Calculated properties

Sr2TeO (P4/mmm) by PBEsol -> Voigt–Reuss–Hill shear modulus 29.52 GPa, Young's modulus (Voigt–Reuss–Hill average) 72.73 GPa, highest Γ-point phonon frequency of the simulation cell 216.2 1/cm, VRH Poisson's ratio 0.232, aggregate compressional wave velocity V_P 4.259 km s⁻¹, shear sound speed (polycrystalline) 2.516 km s⁻¹
ordered Sn0.25Si0.75 (P3m1, No. 156), -2% biaxial strain in the (0001) plane by PBEsol -> Voigt–Reuss–Hill shear modulus 38.23 GPa, Young's modulus (Voigt–Reuss–Hill average) 99.58 GPa, c11 134.8 GPa, c12 70.43 GPa, c13 41.89 GPa, c33 177.9 GPa